Formula & Space group & System & Functional & Result \\
\hline
Ba₃N & P6₃/mcm, #193 & Ba-site La, site fraction 1/18 & PBEsol & N(E) within ~0.4 eV of EF 0.928 states/eV per atom \\
FePt2Ni5 & P4/mmm & - & LAK & N(E) within ~0.4 eV of EF 0.778 states/eV per atom; spin polarization near EF -67.17 %; maximum site-projected spin moment 3.317 Bohr magnetons \\